First-principles data

formula, symmetry, system, functional, mean nearest-neighbour distance [Å], film thickness measured between the outermost atomic centers [Å], shortest interatomic distance d_min [Å]
WCo2Ni, "I4/mmm, no. 139", "(100) slab, 9.0 Å film", r2SCAN meta-GGA, 2.453, 7.174, 2.406